DFT results

Task: estimate the HSE06 result for an O vacancy near the interface of amorphous HfO2 on amorphous InGaZn4O7 (2.9 Å into the amorphous InGaZn4O7 from interface 2, at a site bonded to 1 Ga + 3 Zn) (remark: one site in one model; this method missed its lab check).
Answer: isotropic Zn-67 hyperfine coupling of the atom with the most spin (charge state +1) 431.9 MHz